VASP (PBE+U) gives NiO/MgO/Au(100) under 2% compressive strain a work function of 4.36 eV, an ordering energy E_order of 51.7 meV and a work per unit area to separate the interface into two free surfaces of 0.324 J/m².

Our DFT code (r2SCAN) gives Pd(100)|NiO|MgO at +2% strain a work function of 2.98 eV, an ordering energy E_order of 49.0 meV and a work per unit area to separate the interface into two free surfaces of 1.33 J/m².

VASP (PBE+U) predicts that the MnO/MgO/Mo(100) heterostructure (ε = −2%) has a work function of 2.21 eV, an ordering energy E_order of 16.2 meV, a film stress of 0.536 N/m and a work per unit area to separate the interface into two free surfaces of 2.06 J/m².

Our DFT code (r2SCAN) predicts that NiO/NiO/MgO/Ag(100) at −1.5% strain has a work function of 3.55 eV, an ordering energy E_order of 121 meV, a film stress of -1.99 N/m and a work per unit area to separate the interface into two free surfaces of 0.585 J/m².

PBE+U gives Ag(100)|NiO|NiO|NiO at +0.3% strain a work function of 3.63 eV, an ordering energy E_order of 72.3 meV, a film stress of -1.62 N/m and a work per unit area to separate the interface into two free surfaces of 0.475 J/m².

VASP (PBE+U) gives NiO/NiO/NiO/Pd(100) under 2% tensile strain a work function of 3.79 eV, an ordering energy E_order of 71.5 meV and a work per unit area to separate the interface into two free surfaces of 0.829 J/m².